Calculated properties

PBEsol+D3(BJ) predicts that CaS2C2O6F6 (R-3) has a CBM effective mass of 1.04 mₑ.